gaseous ZnMe(NHMe), name: methyl(methylamido)zinc; ωB97X-D3(BJ); vibrational zero-point energy: 2.423 eV
P42/nmc-phase HfO2 whose cation sites are 6.25% Nd and whose O sites are 1.56% vacant, the vacancies compensating the dopant, clamped to the polar phase's (001) plane at -2% biaxial strain, in its own lowest orientation, one quasi-random Hf30Nd2O63 cell; r2SCAN+rVV10 (remark: the tetragonal cell is distorted, and is tetragonal only on average); density ρ: 10.521 g/cc; effective phonon frequency of the polar modes: 238 cm⁻¹
non-crystalline Si2N2O, reaction Si-O + HCl → Si-Cl + H-O of one molecule with one Si-O bond, at one 1.63 Å bond picked for a low transition state, with the attacked Si bonded to 3 O and 1 N, and the leaving O to 2 Si at an angle of 122° to the bond; rev-vdW-DF2 on r2SCAN+rVV10 geometries (remark: the same calculation in r2SCAN+rVV10 missed its lab check on reaction energies; a learned potential made the glass; the attacked bond doesn't fully break); ΔrE relative to the infinitely separated molecule and glass, negative if exoergic: 0.06 eV
amorphous In2O3 (a-In2O3), In atom (bonded to 5 O; 3.81 Å from the defect) at an O vacancy (charge +2; the missing O was bonded to 3 In; nearest metals In at 2.2 Å, In at 2.4 Å, In at 2.6 Å, In at 3.2 Å and In at 3.6 Å); HSE06 on r2SCAN geometries (remark: such values missed their lab check, which had only other elements; a learned potential made the glass; the sign means little, as η is near 1); ¹¹⁵In quadrupolar coupling constant C_Q: -232 MHz
gaseous W(CO)3(NH3)⁻, doublet, anion of: amminetricarbonyltungsten; ωB97X-D3(BJ); highest Hirshfeld spin population on one carbonyl ligand: 0.09; spin population on the ammine ligand from Hirshfeld analysis: 0.20
C at the asymmetric 35.4° grain boundary (1 -4 1)/(-11 -4 5) (Σ27) in bcc Mo, lowest arrangement found, 1.58 solute atoms per nm²; r²SCAN (remark: the solute changed the boundary's structure); min. C-Mo interatomic distance, d_min: 2.06 Å; average Bader charge of the C solute atoms: -1.52 e; average Voronoi volume of the C solute atoms: 10.5 Å3
the gas-phase dissociative ionization e⁻ + AsMe2(NHMe) → AsMe2 + NHMe⁺ (rearranged) + 2 e⁻; PBE0-D3(BJ)//ωB97X-D3(BJ) (remark: not checked against measurements); thermochemical onset at 0 K: 8.65 eV
gaseous SiF3(OtBu), name: (tert-butoxy)trifluorosilane; ωB97X-D3(BJ); distance from central Si to ligand F: 1.583 Å; interatomic distance d(Si-O): 1.594 Å; narrowest F–Si–F angle: 106 °; widest F–Si–F angle: 108 °; smallest F–Si–O bond angle: 109 °; θ_max(F–Si–O): 113 °
gas-phase dissociation Al(SiMe3)Cl → AlCl + SiMe3; B2GP-PLYP-D3(BJ)//ωB97X-D3(BJ) (remark: not checked against measurements); 0 K bond dissociation energy: 1.10 eV
V4O7 in P-1; rev-vdW-DF2 (remark: open d shells are described poorly without a U); closest O–O separation: 2.551 Å; closest O-V contact: 1.814 Å; closest V–V separation: 2.762 Å
Ag(111) with 3.5 Br/nm² on the terrace, etch step *AgBr + *Br → AgBr2(g) (the Ag is an adatom, and takes Br from the terrace), 1.15 nm² cell; r2SCAN+rVV10 (remark: another form of the site takes a further ligand with no barrier; the open-shell product is less sure); zero-point correction to the reaction energy to the separated products: -0.01 eV
the gas-phase reaction Rh(Me-amd)(CO)2 + NH3 → Rh(NH2)(CO)2 + HMe-amd, Me-amd: N,N'-dimethylacetamidinato; ωB97M(2)//PBE0-D3(BJ) (remark: not checked against measurements); reaction enthalpy change, ΔH_rxn (298 K): 142.7 kJ/mol